Simulation summary

Q: What does PBE give for tetragonal NaMnBi (space group P4/nmm) (+0.75% biaxial strain in the (110) plane)?
A: The volume is 26 Å³/atom.

Task: estimate the LDA result for tetragonal RbGaCuN₂ (space group P4̄m2) (+1% uniaxial strain along [001]).
Answer: lattice constant a 3.645 Å, lattice constant c 6.226 Å, density 4.955 g/cm³, mean distance to the nearest neighbour 2.182 Å, shortest distance from Ga to its first shell of neighbours 1.994 Å and longest distance from Ga to its first shell of neighbours 1.994 Å